## 6L WS2 (AbA/BcB/CaC/AbA/BcB/CaC), stacking sequence read from the bottom up, capital letters denote anions
optB86b-vdW results
remark: not checked against measurements
mean electrostatic potential at layer 2's atoms minus layer 1's (from the bottom): -49.6 mV
mean electrostatic potential at layer 3's atoms minus layer 2's (from the bottom): -57.6 mV
mean electrostatic potential at layer 4's atoms minus layer 3's (from the bottom): -57.8 mV
mean electrostatic potential at layer 5's atoms minus layer 4's (from the bottom): -57.8 mV
mean electrostatic potential at layer 6's atoms minus layer 5's (from the bottom): -64.4 mV

## 5-layer stack of BN in Ab Ba Cb Ba Ab stacking, stacking sequence read from the bottom up, capital letters denote anions
rev-vdW-DF2 results
remark: not checked against measurements
mean electrostatic potential at layer 2's atoms minus layer 1's (from the bottom): 24.2 mV
mean electrostatic potential at layer 3's atoms minus layer 2's (from the bottom): -132.9 mV
mean electrostatic potential at layer 4's atoms minus layer 3's (from the bottom): 132.9 mV
mean electrostatic potential at layer 5's atoms minus layer 4's (from the bottom): -24.2 mV

## a 5-layer stack of WSe2 in AbA BcB CaC BcB CaC stacking, sites lettered from the bottom, anions in capitals
LDA results
remark: not checked against measurements
mean electrostatic potential at layer 2's atoms minus layer 1's (from the bottom): -52.3 mV
mean electrostatic potential at layer 3's atoms minus layer 2's (from the bottom): -63.2 mV
mean electrostatic potential at layer 4's atoms minus layer 3's (from the bottom): 60.9 mV
mean electrostatic potential at layer 5's atoms minus layer 4's (from the bottom): -76.1 mV

## few-layer MoS2 (N = 4, stacking order AbA BcB CbC AcA), stacking sequence read from the bottom up, capital letters denote anions
optB86b-vdW results
remark: not checked against measurements
mean electrostatic potential at layer 2's atoms minus layer 1's (from the bottom): -50.3 mV
mean electrostatic potential at layer 3's atoms minus layer 2's (from the bottom): 0.0 mV
mean electrostatic potential at layer 4's atoms minus layer 3's (from the bottom): 50.3 mV

## a 3-layer stack of H-MoTe2 in AbA CaC AcA stacking, sites lettered from the bottom, anions in capitals
LDA results
remark: not checked against measurements
mean electrostatic potential at layer 2's atoms minus layer 1's (from the bottom): 77.5 mV
mean electrostatic potential at layer 3's atoms minus layer 2's (from the bottom): -10.6 mV